chlorine diffusion along the Σ=5 (001) twist boundary of face-centred cubic Rh by RPBE (remark: the same calculation in r2SCAN missed its lab check) → Ea along [310], with any defect formation energy included 1.63 eV, Ea along [-130], with any defect formation energy included 1.65 eV